## La4BiO4I (Cmmm, no. 65)
r2SCAN meta-GGA results
volume: 23 Å3/atom

## Co2CuGe3 (P2_12_12_1, no. 19)
r2SCAN meta-GGA results
volume: 13 Å3/atom

## Mn2MoO6 (Pnma, no. 62)
r²SCAN+U results
volume: 11 Å3/atom

## BaYCuO3 (Cmce)
r²SCAN+rVV10 results
volume: 16 Å3/atom

## Sn2Nb2O5 (P2_1, no. 4)
r²SCAN+rVV10 results
volume: 16 Å3/atom

## MgTa2O5 (P2/c, no. 13)
r2SCAN meta-GGA results
volume: 11 Å3/atom

## Mo6AgC (Cm, no. 8)
r2SCAN meta-GGA results
volume: 15 Å3/atom

## BaMo2N4 (Cmc21), no spin
r2SCAN meta-GGA results
volume: 14 Å3/atom

## AgInO(AsO4) (P2_1/m, no. 11)
r²SCAN+rVV10 results
volume: 12 Å3/atom

## Ag2NbO3 (P-3, no. 147)
r2SCAN meta-GGA results
volume: 14 Å3/atom

## Bi3Sb5Te2Se7S3 (P2_1/m, no. 11)
r²SCAN+rVV10 results
volume: 30 Å3/atom

## ScGe3N5 (I4/m, no. 87)
r2SCAN meta-GGA results
volume: 13 Å3/atom